1. Ag2TcO2F4 (space group C2/m): r2SCAN meta-GGA local magnetic moment on Tc 0.57 Bohr magnetons, local magnetic moment on O -0.06 Bohr magnetons, local magnetic moment on F 0.05 Bohr magnetons
2. VCrFeGa (space group F-43m): r2SCAN meta-GGA local magnetic moment on V -1.44 Bohr magnetons, local magnetic moment on Cr 2.75 Bohr magnetons, local magnetic moment on Fe 2.49 Bohr magnetons, local magnetic moment on Ga -0.04 Bohr magnetons
3. Fr2LiAmCl6 (space group Fm-3m): r²SCAN+rVV10 local magnetic moment on Am 5.72 Bohr magnetons
4. Ti12NiIn3 (space group P4/mmm): r2SCAN meta-GGA local magnetic moment on Ni 0.47 Bohr magnetons
5. NaCrPuO6 (space group P2_1/c): r2SCAN meta-GGA local magnetic moment on Cr 0.06 Bohr magnetons, local magnetic moment on Pu 2.38 Bohr magnetons
6. TiV2Ru3 (space group P4/mmm): r2SCAN meta-GGA local magnetic moment on Ti 0.05 Bohr magnetons
7. Rb2Cu3CrF12 (space group C2/m): r²SCAN+U local magnetic moment on Cr 2.33 Bohr magnetons
8. Rb3Ce3USe8 (space group R-3m): r²SCAN+rVV10 local magnetic moment on Ce 1.01 Bohr magnetons, local magnetic moment on U 2.00 Bohr magnetons
9. TiMoNi14 (space group P4/mmm): r2SCAN meta-GGA local magnetic moment on Ti -0.14 Bohr magnetons, local magnetic moment on Mo -0.06 Bohr magnetons
10. HgCrF6 (space group P-1): r²SCAN+U local magnetic moment on Cr 1.63 Bohr magnetons